Crystal & Functional & Remark & Result \\
\hline
amorphous Ge25Sb8Se50Te17 & r2SCAN+rVV10 & a learned potential made the glass & dens. 4.655 g/cc; elastic modulus 18.2 GPa; mean number of nearest neighbours 2.62; mean bond length 2.492 Å; energy of formation from the elements -0.142 eV atom⁻¹ \\
melt-quenched amorphous Ge$_{24}$As$_{41}$Te$_{27}$Se$_8$ (at.%) & r2SCAN+rVV10 & a learned potential made the glass & dens. 5.019 g/cc; elastic modulus 26.1 GPa; mean number of nearest neighbours 2.91; mean bond length 2.540 Å; energy of formation from the elements 0.0560 eV atom⁻¹ \\
amorphous Si65Sc29Y6 oxynitride with 6% N & a learned potential & - & dens. 2.828 g/cc; number density 72.89 atoms/nm³; average cation CN 4.598 \\
melt-quenched amorphous (Al$_2$O$_3$)$_{0.333}$(TiO$_2$)$_{0.667}$ & r2SCAN+rVV10 & a learned potential made the glass & dens. 3.682 g/cc; elastic modulus 150 GPa; mean coordination of the cations 5.30; mean bond length 1.895 Å; energy of formation from the elements -3.26 eV atom⁻¹ \\
melt-quenched amorphous (Al$_2$O$_3$)$_{0.383}$(BaO)$_{0.355}$(SiO$_2$)$_{0.227}$(B$_2$O$_3$)$_{0.035}$ & r2SCAN+rVV10 & a learned potential made the glass & dens. 3.554 g/cc; elastic modulus 72.1 GPa; mean coordination of the cations 4.89; mean bond length 2.140 Å; energy of formation from the elements -3.19 eV atom⁻¹ \\
amorphous Ga30Ge14As6Te50 & r2SCAN+rVV10 & a learned potential made the glass & dens. 5.325 g/cc; elastic modulus 32.7 GPa; mean number of nearest neighbours 3.23; mean bond length 2.646 Å; energy of formation from the elements -0.175 eV atom⁻¹ \\
amorphous Ta51Hf19Si16Sr14 oxide & r2SCAN+rVV10 & a learned potential made the glass & dens. 6.600 g/cc; elastic modulus 83.0 GPa; mean coordination of the cations 5.67; mean bond length 2.063 Å; energy of formation from the elements -3.20 eV atom⁻¹ \\
melt-quenched amorphous (In$_2$O$_3$)$_{0.404}$(SnO$_2$)$_{0.382}$(SiO$_2$)$_{0.147}$(Al$_2$O$_3$)$_{0.066}$ & r2SCAN+rVV10 & a learned potential made the glass & dens. 6.112 g/cc; elastic modulus 113 GPa; mean coordination of the cations 5.42; mean bond length 2.065 Å; energy of formation from the elements -2.03 eV atom⁻¹ \\
amorphous Ti39Y35Zr26 oxide & r2SCAN+rVV10 & a learned potential made the glass & dens. 4.821 g/cc; elastic modulus 124 GPa; mean coordination of the cations 6.23; mean bond length 2.132 Å; energy of formation from the elements -3.62 eV atom⁻¹ \\
amorphous Si28Ge5Se67 & r2SCAN+rVV10 & a learned potential made the glass & dens. 3.384 g/cc; elastic modulus 12.8 GPa; mean number of nearest neighbours 2.66; mean bond length 2.305 Å; energy of formation from the elements -0.360 eV atom⁻¹ \\
melt-quenched amorphous Hf$_{0.68}$Al$_{0.26}$Zr$_{0.06}$O$_{1.16}$N$_{0.474}$ & r2SCAN+rVV10 & a learned potential made the glass & dens. 8.275 g/cc; elastic modulus 170 GPa; mean coordination of the cations 5.70; mean bond length 2.073 Å; energy of formation from the elements -2.98 eV atom⁻¹ \\
melt-quenched amorphous (Al$_2$O$_3$)$_{0.516}$(TiO$_2$)$_{0.387}$(La$_2$O$_3$)$_{0.097}$ & r2SCAN+rVV10 & a learned potential made the glass & dens. 3.863 g/cc; elastic modulus 125 GPa; mean coordination of the cations 5.12; mean bond length 1.968 Å; energy of formation from the elements -3.32 eV atom⁻¹ \\
melt-quenched amorphous Ge$_{10}$Sb$_{14}$Te$_{76}$ (at.%) & a learned potential & - & dens. 5.775 g/cc; number density 28.67 atoms/nm³; mean number of nearest neighbours per atom 2.812 \\
amorphous Hf89La11 oxide & r2SCAN+rVV10 & a learned potential made the glass & dens. 9.103 g/cc; elastic modulus 145 GPa; mean coordination of the cations 6.57; mean bond length 2.158 Å; energy of formation from the elements -3.74 eV atom⁻¹ \\
amorphous Fe65Hf19B16 & r2SCAN & a learned potential made the glass & dens. 9.496 g/cc; mean number of nearest neighbours 12.0; mean bond length 2.602 Å; energy of formation from the elements -0.0275 eV atom⁻¹ \\
amorphous Si56B32Zn12 oxide & r2SCAN+rVV10 & a learned potential made the glass & dens. 2.413 g/cc; elastic modulus 54.1 GPa; mean coordination of the cations 3.69; mean bond length 1.602 Å; energy of formation from the elements -2.70 eV atom⁻¹ \\
melt-quenched amorphous (TiO$_2$)$_{0.53}$(BaO)$_{0.389}$(Nb$_2$O$_5$)$_{0.081}$ & r2SCAN+rVV10 & a learned potential made the glass & dens. 4.648 g/cc; elastic modulus 70.8 GPa; mean coordination of the cations 6.32; mean bond length 2.328 Å; energy of formation from the elements -3.30 eV atom⁻¹ \\
amorphous Ge33As12Se55 & a learned potential & - & dens. 4.344 g/cc; number density 34.24 atoms/nm³; mean number of nearest neighbours per atom 2.798 \\
amorphous Si20Ge13.5Se47.2S19.3 & a learned potential & - & dens. 3.000 g/cc; number density 30.68 atoms/nm³; mean number of nearest neighbours per atom 2.67 \\
melt-quenched amorphous (HfO$_2$)$_{0.8}$(TiO$_2$)$_{0.174}$(Al$_2$O$_3$)$_{0.026}$ & r2SCAN+rVV10 & a learned potential made the glass & dens. 8.552 g/cc; elastic modulus 154 GPa; mean coordination of the cations 6.31; mean bond length 2.076 Å; energy of formation from the elements -3.65 eV atom⁻¹ \\
melt-quenched amorphous Zr$_{52}$Nb$_{22}$Cu$_{16}$N$_{10}$ (at.%) & r2SCAN & a learned potential made the glass & dens. 7.120 g/cc; mean number of nearest neighbours 11.8; mean bond length 2.984 Å; energy of formation from the elements -0.254 eV atom⁻¹ \\
melt-quenched amorphous (Ta$_2$O$_5$)$_{0.79}$(Ga$_2$O$_3$)$_{0.21}$ & r2SCAN+rVV10 & a learned potential made the glass & dens. 7.133 g/cc; elastic modulus 90.6 GPa; mean coordination of the cations 5.48; mean bond length 1.954 Å; energy of formation from the elements -2.85 eV atom⁻¹ \\
melt-quenched amorphous Ge$_{32}$Se$_{43}$S$_{25}$ (at.%) & r2SCAN+rVV10 & a learned potential made the glass & dens. 3.609 g/cc; elastic modulus 16.0 GPa; mean number of nearest neighbours 2.63; mean bond length 2.324 Å; energy of formation from the elements -0.224 eV atom⁻¹ \\
amorphous Hf50Si29La21 oxide & r2SCAN+rVV10 & a learned potential made the glass & dens. 6.707 g/cc; elastic modulus 110 GPa; mean coordination of the cations 5.79; mean bond length 2.115 Å; energy of formation from the elements -3.53 eV atom⁻¹ \\